## ordered Al1.5Ga0.5S3 in R3, No. 146, +0.75% axial strain in the [0001] direction
DFT (PBE) results
strain energy Es: 0.461 meV/atom
uniaxial tensile stress (negative in compression): 1.104 GPa

## Ge3C2 in Imm2, No. 44
DFT-LDA results
atomic volume: 13.7 Å3/atom

## VMoN2 in P-3m1, No. 164, -3% biaxial strain parallel to (0001)
DFT-LDA results
DOS near EF (about ±0.2 eV): 0.431 states/eV per atom
average Fermi velocity: 5.458 10⁵ m/s

## BiSb5Se2Te7, freestanding sheet
LAK results
electron effective mass m*: 0.14 m_e

## MoSi2-type OsAl2, +1.6% biaxial (001) strain at constant perpendicular cell length
PET-OMAD-S (machine-learned potential) results
strain energy Es: 9.125 meV/atom
average in-plane stress (tensile positive): 6.388 GPa

## Cs2TaCl6 in Fm-3m
SevenNet-l3i5 (machine-learned potential) results
G_VRH: 2.89 GPa
E_Hill: 7.83 GPa
elastic constant C11: 11.73 GPa
elastic constant C12: 7.59 GPa
elastic constant C44: 3.62 GPa
Poisson's ratio (Voigt–Reuss–Hill average): 0.354

## ZnSiTe3 in R3c, No. 161
WC results
formation energy: 0.02 eV per atom

## TiAl2 in Fm-3m, No. 225
PET-OMat-S (machine-learned potential) results
formation energy: 0.22 eV per atom

## ScNbC2 in R-3m, No. 166
AM05 results
N(EF): 0.164 states/eV per atom
average Fermi velocity: 5.440 10⁵ m/s

## ScTaCdAs in Pmmn, on the lattice of ScTaZnAs
r2SCAN meta-GGA results
DOS near EF (about ±0.2 eV): 0.483 states/eV per atom

## FeB-type YNi in Pnma, No. 62
PET-OMat-S (machine-learned potential) results
formation energy: -0.44 eV per atom

## ordered Sn0.3Ge0.3Si0.4 in Imm2, No. 44, +1.2% biaxial strain parallel to (100)
DFT (PBE) results
longest Sn–X distance (X = first-shell neighbor): 2.666 angstrom
εzz (z normal to the (100) plane): -0.624 %

## Y2PF3 in Cmmm, at 6 GPa
HSE06@PBE results
calculated direct band gap: 1.873 eV

## V2InO4 in Fd-3m, No. 227
DFT-LDA results
remark: not the ground state
crystal density: 5.926 g/cm³
average nearest-neighbor distance ⟨dNN⟩: 2.028 angstrom
unit cell dimension a: 8.569 angstrom
average distance from the In site to its 4 nearest neighbors: 2.086 angstrom

## InGaO3 II
PBE0@PBE results
calculated bandgap energy: 3.87 eV
measured: InGaO3 (β-Ga2O3 type, C2/m): band gap = 3.3 eV (approximate)

## SnGe2SiO8 in Immm, No. 71, +3% axial strain in the [001] direction
DFT (PBEsol) results
electron effective mass m*: 0.25 m_e

## Rb3CrBr6 in I4/mmm, No. 139
r2SCAN meta-GGA results
calculated bandgap energy: 2.08 eV

## PbNbO3 in Pm-3m, No. 221
SevenNet-l3i5 (machine-learned potential) results
formation energy: -1.92 eV per atom

## 10H-SiC in P3m1, No. 156, -1.2% axial strain in the [0001] direction
GFN1-xTB (tight binding) results
strain energy Es: 2.205 meV/atom
uniaxial tensile stress (negative in compression): -5.212 GPa

## Co3NiSi8 in R-3m, +3% biaxial strain in the (0001) plane
GFN1-xTB (tight binding) results
atomic volume: 14.4 Å3/atom

## ordered Zr0.25Ti0.75O2 in P2/m, No. 10, -1.5% biaxial strain parallel to (100)
rigid-ion Morse (force field) results
strain energy Es: 5.944 meV/atom
average in-plane stress (tensile positive): -5.826 GPa

## InSc2N3 in P-3m1, No. 164, keeping the YSc2N3 lattice
RPBE results
calculated direct band gap: 2.091 eV

## scheelite SrWO4 in I41/a, at 8 GPa
PET-OMAD-S (machine-learned potential) results
minimum optical phonon frequency ω_min at the Γ point (imaginary modes negative): 54.60 cm^-1

## TaSnS4, freestanding sheet
PET-OMat-S (machine-learned potential) results
formation energy: -0.69 eV per atom

## Sn2Ge3Si7 in Cm, +3% uniaxial strain along [001], other dimensions held
DFT (PBEsol) results
calculated bandgap energy: 0.00 eV

## LiBiZr2O6 in R3
AM05 results
orientationally averaged effective hole mass (harmonic average): 2.961 m_e

## Fe2CoMn in P4/mmm, No. 123
DFT (PBEsol) results
remark: doubtful
N(EF): 0.976 states/eV per atom
spin polarization ratio near the Fermi energy: 25.58 %

## PbAl2SnO6 in P4/mmm, No. 123
DFT (PBE) results
remark: doubtful
DOS near EF (about ±0.2 eV): 0.189 states/eV per atom

## ordered GaP0.5As0.5 in Cmm2, No. 35, -3% axial strain in the [100] direction
GFN1-xTB (tight binding) results
atomic volume: 22.8 Å3/atom

## RbCsAu6S4 in Cm, No. 8
HSE06@PBE results
calculated bandgap energy: 2.28 eV

## SbBP2 in P3m1, No. 156
PBE+D3(BJ) results
DOS near EF (about ±0.4 eV): 0.220 states/eV per atom

## Rb4CoAuC4 in P-3m1
MACE-MPA-0 (machine-learned potential) results
formation energy: 0.11 eV per atom